Calculated properties

formula & system & functional & mean bond length from Mo to the ligand's carboxyl O [Å] & mean bond length from Mo to oxo [Å] & number of hydrogen bonds donated to the outer waters & number of hydrogen bonds accepted from the outer waters \\
\hline
MoO₂(C₂HO₄)₂(C₂O₄)²⁻ ion in water solution & octahedral, singlet, ligand bound by 4 carboxyl O, protonated at carboxyl O ×2; ligand, in any protonation state: oxalate & B3LYP-D4/C-PCM with 12 explicit outer waters & 2.110 & 1.700 & 0.00 & 8 \\